DFT results

r2SCAN predicts that CrTi3HfC5 (space group R3m) has a heat of formation of -0.8 eV/atom.
MACE-MPA-0 (machine-learned potential) predicts that Bi2CdMgNaRb (space group Pmm2) (remark: without LO-TO splitting) has a highest-frequency Γ mode without LO–TO splitting of 187 cm⁻¹.
SCAN+rVV10 gives ZnHgPb2Se4 (space group Pm) (remark: doubtful: it includes the strain energy of another functional's geometry) a heat of formation of -0.4 eV/atom.
PBEsol gives MgScPt4Si2 (space group Amm2) a volume of 15 Å³ per atom.
MACE-MPA-0 (machine-learned potential) gives HfMnCoPt (space group Pmmm) (-0.5% biaxial strain in the (001) plane) a volume of 15 Å³ per atom.
AM05 predicts that Ag2AsOF5 (space group Imm2) has a heat of formation of -1.3 eV/atom.
PBEsol gives PtCo4W (space group F-43m) a net magnetization of 0.4 μB per atom.
LAK gives AlMoV2 (space group P42/mmc) a volume of 15 Å³ per atom.
LDA gives CuCoIrW (space group F-43m) (remark: doubtful) a net magnetization of 0.2 μB per atom.
HSE06 gives K2Cd (space group P6/mmm) a density of states within about 0.2 eV of the Fermi energy of 0.707 states/eV per atom, a ⟨v_F⟩ of 6.001 10⁵ m/s, a G_H of 1.33 GPa, a Hill Young's modulus E_H of 3.74 GPa, an elastic modulus C11 of 9.10 GPa and an elastic modulus C12 of 8.17 GPa.
vdW-DF-cx gives AlCuIrZr (space group P-43m) a calculated bandgap energy of 0.0 eV.
HSE06 predicts that NiMoTi2 (space group Fm-3m) (remark: doubtful: it includes the strain energy of another functional's geometry) has a heat of formation of -0.3 eV/atom.
PBEsol gives PtIn2CuO6 (space group R3) (in the unit cell of CuBi2PtO6) a net magnetization of 0.1 μB per atom.
PET-OMAD-S (machine-learned potential) predicts that Al3La4 (space group R-3) has a volume of 27 Å³ per atom.
LDA gives SnY3Mg2 (space group P-3m1) (in the unit cell of Mg2Y3Al) a density of states within about 0.2 eV of the Fermi energy of 0.768 states/eV per atom.
r2SCAN predicts that orthorhombic InLaO3 (biaxial ε_∥ = +2.4%, (001) plane) has an average electron effective mass of 0.46 m_0.
r2SCAN gives ZnMg5Se3Te3 (space group P3m1) an average electron effective mass of 0.20 m_0.
HSE06 gives Mo8Cu (space group I4/mmm) (uniaxial strain ∥ [110]: +1.5%, transverse dimensions constant) a calculated bandgap energy of 0.0 eV.
HSE06 gives Ru3Ta (space group Pm-3m) an elastic modulus C44 of 194.6 GPa, a Hill-averaged Poisson ratio of 0.310, a longitudinal sound velocity v_l (polycrystalline) of 5.944 km s⁻¹, an aggregate shear-wave velocity V_S of 3.118 km s⁻¹ and a Θ_D (elastic) of 427.8 K.
MACE-MPA-0 (machine-learned potential) predicts that SnPb3S4 (space group Cmmm) has an incompressibility of 51 GPa.
mBEEF predicts that NiPtZr2 (space group P21/m) (remark: doubtful: it includes the strain energy of another functional's geometry) has a heat of formation of -0.9 eV/atom.
rev-vdW-DF2 gives AuPS2 (space group Pm) a calculated E_g^dir of 0.716 eV.
PET-OMAD-S (machine-learned potential) predicts that Al6N3PAs2 (space group P3m1) has an elastic modulus C44 of 35.29 GPa, a Hill-averaged Poisson ratio of 0.347, a longitudinal sound velocity v_l (polycrystalline) of 6.656 km s⁻¹, an aggregate shear-wave velocity V_S of 3.223 km s⁻¹ and a Θ_D (elastic) of 432.1 K.
PBEsol+DMFT predicts that Mn2N (space group Pnnm) (biaxial ε_∥ = +2%, (001) plane) has a largest persistent d-electron local moment in the paramagnet of 3.072 Bohr magnetons and a maximum instantaneous local moment of a d shell of 3.397 Bohr magnetons.
PBEsol predicts that Sr3SnF2 (space group Cmcm) (at 1 GPa) has a volume of 26 Å³ per atom.
HSE06 gives Fe3Ta2Zr (space group P4/mmm) (remark: doubtful) a heat of formation of 0.1 eV/atom.
MACE-MPA-0 (machine-learned potential) predicts that AlRuSr2O6 (space group Fm-3m) (remark: not the ground state) has a volume of 12 Å³ per atom.
MVS predicts that FeIr8 (space group I4/mmm) (+3% biaxial strain in the (001) plane) has a net magnetization of 0.1 μB per atom.
r2SCAN gives Zn3RuMg4 (space group P4/mmm) a density ρ of 4.908 g/cm³, an average nearest-neighbor distance of 2.760 angstrom, an a of 3.303 angstrom, a unit-cell parameter c of 12.24 angstrom and an average Zn-site bond length (first coordination sphere) of 2.957 angstrom.
r2SCAN predicts that Gd2SbO2 (space group I4/mmm) (in the unit cell of Sc2SbO2) has a net magnetization of 2.8 μB per atom.
HSE06 gives infinite-layer SrCuO2 (space group P4/mmm) (-1.2% biaxial strain in the (100) plane) a density of states within about 0.2 eV of the Fermi energy of 0.140 states/eV per atom, an E(ε) − E(0) of 2.099 meV per atom and an average in-plane stress (σ_xx + σ_yy)/2 (tensile > 0) of -2.266 GPa.
r²SCAN-L predicts that AlY3 (space group Pm-3m) has a density of states within about 0.4 eV of the Fermi energy of 1.089 states/eV per atom.